With r²SCAN, we obtain for Hf-Al divacancy in HfAl [Cmcm] (remark: this method missed its lab check on diffusion in compounds; a lower path may exist) a migration barrier along the a axis of 0.90 eV, an activation energy for diffusion along a (formation + migration), stoichiometric crystal at 300 °C of 5.54 eV, a migration barrier along b of 2.39 eV, a total diffusion barrier along the b axis including defect formation, at stoichiometry and 300 °C of 7.03 eV, an Em along c of 1.02 eV and an activation energy for diffusion along c (formation + migration), stoichiometric crystal at 300 °C of 5.65 eV. Calculations on diffusion of the interstitial O along the Σ3 (112)[1-10] symmetric tilt grain boundary in CsCl-type NiAl with GGA-PBEsol (remark: not checked against measurements) yield a migration barrier Em, [1-10] direction of 0.67 eV, a migration barrier Em, [11-1] direction of 1.02 eV, a lowest activation energy for migration along the boundary minus that in the bulk of 0.51 eV and a migration barrier in the easiest direction minus the bulk's, plus the segregation energy of -0.44 eV. Calculations on Re migration by the vacancy mechanism in Mo [Im-3m] (path: the lowest for long-range travel, on Mo's site, paired with a vacancy of Mo) with r²SCAN yield a migration barrier Em of 1.74 eV. With HSE, we obtain for Sb diffusing interstitially in 4H-SiC (path: the lowest for long-range travel within one plane, charge +3) (remark: not checked against measurements) a migration barrier Em of 4.06 eV. Calculations on Li diffusing interstitially in HfN [No. 225] with RPBE on r²SCAN geometries (remark: not checked against measurements) yield an activation energy for migration in three dimensions of 1.45 eV and an E_sol of Li at the highest saddle point (μ_Li = E_bulk) of 6.04 eV. With HSE, we obtain for F migration by the interstitial mechanism in cubic BAs [F-43m] (path: the lowest for long-range travel, charge -1) (remark: not checked against measurements) a migration barrier Em of 0.90 eV. Calculations on diffusion of the Si vacancy along the (114)[1-10] symmetric tilt grain boundary in C11b MoSi2 with RPBE (remark: not checked against measurements) yield a migration barrier Em, [1-10] direction of 0.28 eV, a migration barrier Em, [22-1] direction of 2.31 eV, a lowest activation energy for migration along the boundary minus that in the bulk of -0.25 eV and a migration barrier in the easiest direction minus the bulk's, plus the segregation energy of -2.58 eV. With HSE, we obtain for He diffusing interstitially in ferroelectric orthorhombic HfO₂ (path: the lowest for long-range travel along one line, charge 0) (remark: not checked against measurements) a migration barrier Em of 1.44 eV. Calculations on the Rh vacancy on Al-terminated CsCl-type RhAl(100) (ideal cut, lowest-energy termination) with RPBE (remark: the same calculation in r2SCAN missed its lab check on pure metals' adatoms; uses lower magnetic states in which it wasn't relaxed; this ideal face wouldn't be stable in equilibrium) yield a diffusion barrier Em of 0.94 eV. Calculations on vacancy-mediated migration of Ru in ZrN [No. 225] (N-site substitutional–vacancy pair, vacancy also on the N site) with RPBE on r²SCAN geometries (remark: not checked against measurements; activation energies built on it missed their lab check) yield an activation energy for migration in three dimensions of 2.83 eV and an E_saddle,max (solute hops) − E_min (solute–vacancy pair) of 1.67 eV. With GGA-PBEsol, we obtain for V_Cu-mediated Ru_Cu diffusion in Cu [No. 225] (path: the lowest for long-range travel) a migration barrier Em of 1.31 eV. With r²SCAN, we obtain for the Si vacancy on Mo/Si-terminated A15 Mo3Si(211) (without reconstruction, thermodynamically most stable termination) (remark: this method missed its lab check on pure metals' adatoms; a lower path may exist; this ideal face wouldn't be stable in equilibrium) an energy barrier to migration at right angles to [01-1] of 2.04 eV and a diffusion activation energy Q = E_f + Em across [01-1], stoichiometric crystal at 300 °C of 4.40 eV.